AuO<sub>3</sub>Ra<sub>2</sub> in Immm, orthorhombic, (001) face, 13.4-Å-thick slab by GGA-PBEsol → density of states within about 0.2 eV of the Fermi level 0.070 states/eV per atom
Mg4Pt2GaGe in P-6m2, (11-20) surface, 4.4 Å film by GGA-PBEsol → density of states within about 0.2 eV of the Fermi level 0.612 states/eV per atom
CuDyOSe in P4/nmm, tetragonal by r2SCAN+SOC (remark: not the ground state) → density of states within about 0.2 eV of the Fermi level 0.631 states/eV per atom, largest spin moment on one atom 4.717 μB, largest orbital moment on one atom, in size 0.622 μB
Al<sub>5</sub>V<sub>4</sub> in I4/mmm, tetragonal, (001) face, 7.1-Å-thick slab by GGA-PBEsol → density of states within about 0.2 eV of the Fermi level 0.803 states/eV per atom
Sc3Rh2, (0001) film, about 11 Å thick by GGA-PBEsol → density of states within about 0.2 eV of the Fermi level 0.782 states/eV per atom
GaRh<sub>2</sub>V in P4/mmm, tetragonal, (110) face, 7.9-Å-thick slab by r2SCAN-L → density of states within about 0.2 eV of the Fermi level 0.830 states/eV per atom
BNi<sub>6</sub>Sc<sub>2</sub> in Fm-3m, cubic, (111) face, 17.3-Å-thick slab by v2-sregTM → density of states within about 0.2 eV of the Fermi level 0.492 states/eV per atom
SnYbZn, film with its surfaces parallel to the (11-20) planes, approximately 9 Å thick, with Pb on the outermost Sn sites by GGA-PBEsol (remark: doubtful) → density of states within about 0.2 eV of the Fermi level 2.210 states/eV per atom
InIr<sub>2</sub>Zr in I4/mmm, tetragonal, (100) face, 8.6-Å-thick slab by DFT-LDA → density of states within about 0.2 eV of the Fermi level 0.481 states/eV per atom
As<sub>4</sub>In<sub>5</sub>P in I4/mmm, tetragonal, (100) face, 7.9-Å-thick slab by optPBE-vdW (remark: doubtful) → density of states within about 0.2 eV of the Fermi level 0.507 states/eV per atom
HfZrGa2 in I41md, (110) surface, 5.4 Å film by HISS → density of states within about 0.2 eV of the Fermi level 0.577 states/eV per atom
ThCuPO in P4/nmm, (100) surface, 5.8 Å film by r²SCAN → density of states within about 0.2 eV of the Fermi level 0.203 states/eV per atom
AgMg<sub>4</sub>PdPt<sub>2</sub> in R-3m, rhombohedral, (11-20) face, 11.2-Å-thick slab by HSE → density of states within about 0.2 eV of the Fermi level 0.306 states/eV per atom
InNiO3 in Pnma, (001) surface, 10.2 Å film by GGA-PBEsol → density of states within about 0.2 eV of the Fermi level 0.313 states/eV per atom, spin polarisation near the Fermi level -16.42 %, largest spin moment on one atom 0.631 μB
Sr2Cu3O5 in Cmmm, (100) surface, 3.9 Å film by HSE → density of states within about 0.2 eV of the Fermi level 0.306 states/eV per atom
Cu<sub>2</sub>Hf<sub>3</sub>Ru in P4/mmm, tetragonal by r2SCAN-L → density of states within about 0.2 eV of the Fermi level 0.956 states/eV per atom
Mo<sub>4</sub>RhV<sub>5</sub> in P4/mmm, tetragonal, (101) face, 8.9-Å-thick slab by HSE → density of states within about 0.2 eV of the Fermi level 0.521 states/eV per atom
RuSiY in Pnma, orthorhombic, (010) face, 8.6-Å-thick slab by BEEF-vdW → density of states within about 0.2 eV of the Fermi level 0.739 states/eV per atom
Hf<sub>3</sub>InTi in Cmcm, orthorhombic, (001) face, 8.7-Å-thick slab by HSE → density of states within about 0.2 eV of the Fermi level 0.736 states/eV per atom
CuSe<sub>2</sub> in P6<sub>3</sub>/mmc, hexagonal, (11-20) face, 9.5-Å-thick slab by DFT-LDA → density of states within about 0.2 eV of the Fermi level 0.583 states/eV per atom
PtAuCuIn in I-4m2, (100) surface, 9.9 Å film by TASK (remark: doubtful) → density of states within about 0.2 eV of the Fermi level 0.336 states/eV per atom
HfLaN<sub>3</sub>Nb in P2<sub>1</sub>/m, monoclinic, (100) face, 11.1-Å-thick slab by HSE03 → density of states within about 0.2 eV of the Fermi level 0.344 states/eV per atom
CuMn<sub>4</sub>S<sub>8</sub> in F-43m, cubic, (001) face, 4.6-Å-thick slab by WC (remark: not the ground state) → density of states within about 0.2 eV of the Fermi level 0.311 states/eV per atom, spin polarisation near the Fermi level 69.98 %, largest spin moment on one atom 3.390 μB
Ba<sub>3</sub>N<sub>3</sub>Ru in P6<sub>3</sub>/m, hexagonal, (0001) face, 5.5-Å-thick slab by HISS → density of states within about 0.2 eV of the Fermi level 1.105 states/eV per atom